First-principles data

gallium zinc oxide (amorphous, 5 Ga per 1 Zn), O atom (bonded to 3 Ga; 2.77 Å from the defect) at interstitial H (charge -1; as H on metal; nearest metals Ga at 1.6 Å, Ga at 1.7 Å, Ga at 2.8 Å, Ga at 3.0 Å and Ga at 3.1 Å) by LAK on r2SCAN geometries (remark: such values missed their lab check; a learned potential made the glass; usually not the lowest form at this charge) → quadrupole coupling C_Q of ¹⁷O 2.21 MHz